{"formula": "C-type scandium(III) oxide", "case": "In(Sc) center, substitutional site 8a, coordination number 6 with O ligands, mean bond length at the site 2.12 Å", "xc": "r2SCAN with HSE06 band edges", "zero-phonon line for hole capture in charge state -2 [eV]": 4.79, "Franck–Condon shift for hole capture at charge -2 [eV]": 1.33, "average phonon energy ⟨ħω⟩ for hole trapping at a defect of charge -2 [meV]": 50, "lower-bound estimate of the Huang–Rhys parameter S for hole trapping in charge state -2": 26.6, "classical activation barrier to radiationless hole capture at a centre of charge -2 [eV]": 2.23, "PL band width W(300 K) for hole capture by the -2 state [eV]": 0.70}
{"formula": "missing oxygen atom in amorphous In-Ga-Zn oxide with In, Ga and Zn in the atomic ratio 2:1:1", "case": "EF at CBM, ½O2 as reference state, 171-atom structure no. 8", "xc": "HISS", "remark": "a learned potential made the glass; not checked against measurements", "combined formation (lowest) and long-range migration energy, E_f + Eb, in the +2 charge state [eV]": 4.31}